## RbMgAs (P4/nmm)
an optimally tuned hybrid with spin-orbit coupling results
calculated electronic band gap: 2.1 eV

## In2S3 (I41/amd)
HSE06 results
calculated electronic band gap: 1.9 eV
expt.: band gap 2.1 eV (β, indirect)